Computed values

| Formula | Space group | System | Theory | Remark | ε(+1/0) − Ev [eV] | Donor ionization energy (+1/0) [eV] |
|---|---|---|---|---|---|---|
| CdCuAgGeSe4 | I-4, No. 82 | neodymium replacing cadmium | HSE06 | 4f levels left out | 0.81 | 0.00 |